Simulation summary

| crystal | case | method | nearest-neighbor C-W distance (shortest) [angstrom] | Bader-analysis charge state of the carbon solute (negative = electrons gained) [e] | normal expansion relative to the clean grain boundary [angstrom] |
|---|---|---|---|---|---|
| C-decorated Σ3 (111)[11̄0] STGB of BCC W | interstitial occupancy, solute areal density of 5.75×10¹⁴ cm⁻² | r²SCAN | 2.12 | -1.64 | 0.06 |